Crystal, Symmetry, System, Theory, Remark, Result, expt.
monoclinic Sc8P3I3, C2/m, -, SevenNet-0 (machine-learned potential), -, Hill shear modulus 22.81 GPa; Hill-averaged Young's modulus 60.59 GPa, -
cubic nickel monosilicide, F-43m, -, GFN1-xTB (tight binding), doubtful: the cell is unstable against strain in DFT, Hill shear modulus 2.65 GPa; Hill-averaged Young's modulus 7.89 GPa; ν_VRH 0.490, NiSi (Pnma): Young's modulus = 132 GPa (average for polycrystalline thin film)
PdNiSi4, R-3m, -, PET-OMat-S (machine-learned potential), doubtful: it relaxed to a cell whose proportions differ from the given one's by over 8%, Hill shear modulus 32.08 GPa; Hill-averaged Young's modulus 89.05 GPa; elastic stiffness c11 184.8 GPa; elastic stiffness c12 113.6 GPa; elastic stiffness c13 104.2 GPa; elastic stiffness c33 178.2 GPa, -
tetragonal Pt3Pd2, I4/mmm, -, SevenNet-0 (machine-learned potential), -, Hill shear modulus 50.96 GPa; Hill-averaged Young's modulus 141.1 GPa; elastic stiffness c11 307.0 GPa; elastic stiffness c12 123.5 GPa; elastic stiffness c13 187.0 GPa; elastic stiffness c33 225.8 GPa, -
hexagonal NiRu2Mo, P-6m2, -, PET-OMat-S (machine-learned potential), -, Hill shear modulus 103.9 GPa; Hill-averaged Young's modulus 272.9 GPa; elastic stiffness c11 379.6 GPa; elastic stiffness c12 176.3 GPa; elastic stiffness c13 164.4 GPa; elastic stiffness c33 427.2 GPa, -
monoclinic CuCoZr2, Pm, -, EAM (force field), doubtful: it relaxed to a cell whose proportions differ from the given one's by over 8%, Hill shear modulus 36.05 GPa; Hill-averaged Young's modulus 98.53 GPa; ν_VRH 0.367; longitudinal wave velocity of the polycrystalline aggregate 4.688 km/s; transverse acoustic velocity vT in polycrystalline form 2.150 km/s; θD from elastic constants 284.9 K, -
Al8Te2Se3S3, P3m1, -, PET-OMat-S+D3(BJ) (machine-learned potential), -, Hill shear modulus 19.41 GPa; Hill-averaged Young's modulus 48.19 GPa; elastic stiffness c11 91.12 GPa; elastic stiffness c12 21.67 GPa; elastic stiffness c13 9.97 GPa; elastic stiffness c33 39.81 GPa, -
cubic strontium stannate, Pm-3m, external pressure of 12 GPa, SevenNet-l3i5 (machine-learned potential), -, Hill shear modulus 106.7 GPa; Hill-averaged Young's modulus 271.4 GPa; elastic stiffness c11 381.2 GPa; elastic stiffness c12 106.3 GPa; elastic stiffness c44 90.05 GPa; ν_VRH 0.271, -
tetragonal GaIn2N3, I4/mmm, fixed Sc2GaN3 cell, PET-OMat-S (machine-learned potential), -, Hill shear modulus 121.9 GPa; Hill-averaged Young's modulus 314.8 GPa; elastic stiffness c11 413.0 GPa; elastic stiffness c12 153.2 GPa; elastic stiffness c13 179.6 GPa; elastic stiffness c33 409.6 GPa, -
Cd2HgSe3, Imm2, -, SevenNet-0 (machine-learned potential), -, Hill shear modulus 11.71 GPa; Hill-averaged Young's modulus 32.25 GPa; ν_VRH 0.377; longitudinal wave velocity of the polycrystalline aggregate 3.133 km/s; transverse acoustic velocity vT in polycrystalline form 1.391 km/s; θD from elastic constants 149.9 K, -
trigonal tellurium, P3_121, -, PET-MAD-S 1.6+D3(BJ) (machine-learned potential), -, Hill shear modulus 9.68 GPa; Hill-averaged Young's modulus 25.37 GPa; elastic stiffness c11 29.20 GPa; elastic stiffness c12 11.72 GPa; elastic stiffness c13 21.66 GPa; elastic stiffness c33 48.33 GPa, "shear modulus = 15.7 GPa (A8), Young's modulus = 41 GPa, C11 = 34.4 GPa (single crystal), C12 = 8.6 GPa (trigonal, single crystal), C13 = 24.9 GPa (single crystal), C33 = 71.7 GPa (trigonal, single crystal, 298 K)"
trigonal ordered AlAs0.5P0.5, P3m1, -, PET-OMat-S (machine-learned potential), -, Hill shear modulus 43.30 GPa; Hill-averaged Young's modulus 108.9 GPa; elastic stiffness c11 138.5 GPa; elastic stiffness c12 51.04 GPa; elastic stiffness c13 34.74 GPa; elastic stiffness c33 154.3 GPa, -
trigonal NiRh2Ru, P3m1, -, MACE-MPA-0 (machine-learned potential), -, Hill shear modulus 120.3 GPa; Hill-averaged Young's modulus 312.7 GPa; elastic stiffness c11 465.9 GPa; elastic stiffness c12 197.2 GPa; elastic stiffness c13 155.6 GPa; elastic stiffness c33 404.6 GPa, -
rhombohedral GaInSc3N5, R3m, -, SevenNet-0 (machine-learned potential), -, Hill shear modulus 68.11 GPa; Hill-averaged Young's modulus 182.3 GPa; elastic stiffness c11 302.7 GPa; elastic stiffness c12 149.6 GPa; elastic stiffness c13 115.5 GPa; elastic stiffness c33 323.8 GPa, -
orthorhombic Ge3C, Pmn2_1, -, PET-OMAD-S (machine-learned potential), -, Hill shear modulus 58.67 GPa; Hill-averaged Young's modulus 147.3 GPa; ν_VRH 0.256; Vickers hardness (empirical model) 8.859 GPa; longitudinal wave velocity of the polycrystalline aggregate 5.608 km/s; transverse acoustic velocity vT in polycrystalline form 3.213 km/s, -
tetragonal BaNa2NBr, P4/mmm, fixed Na2BaNI cell, PET-OMat-S (machine-learned potential), -, Hill shear modulus 15.50 GPa; Hill-averaged Young's modulus 37.14 GPa; elastic stiffness c11 35.87 GPa; elastic stiffness c12 6.71 GPa; elastic stiffness c13 14.12 GPa; elastic stiffness c33 46.90 GPa, -